* Ca2O7Sb2 (space group C2/m): r²SCAN+D3(BJ) electron effective mass 0.49 m₀
* Au4BrClK2Rb4 (space group Imm2): r²SCAN electron effective mass 0.38 m₀
* HgSe4TeZn4 (space group Imm2): GGA-PBEsol electron effective mass 0.05 m₀
* O4PbSr2 (space group I4/mmm): DFT-LDA electron effective mass 0.38 m₀
* AlNbO4 (space group F-43m): r²SCAN-L electron effective mass 2.57 m₀
* Fr2MnCl6 (space group Fm-3m): GGA-PBEsol electron effective mass 1.24 m₀
* CdMg3S3Te (space group R3m): vdW-DF3-opt2 electron effective mass 0.23 m₀
* Ca6S5Se (space group P-62m): HSE electron effective mass 0.48 m₀
* IrLiSSe (space group R3m): MS-PBEl electron effective mass 0.33 m₀
* Ge4N8SiZr (space group R3m): r²SCAN electron effective mass 0.25 m₀
* BeKLiTe2 (space group P3m1): HSE electron effective mass 0.22 m₀
* BeSSe4Zn4 (space group R3m): GGA-PBEsol electron effective mass 0.14 m₀
* SnSiGe4N8 (space group Pm): r²SCAN electron effective mass 0.27 m₀
* BrCsO6Pd (space group P312): DFT-LDA electron effective mass 1.38 m₀
* As4CdMgSi2 (space group I-4): GGA-PBEsol electron effective mass 0.12 m₀
* BiLaO2S (space group P3m1): r²SCAN electron effective mass 0.57 m₀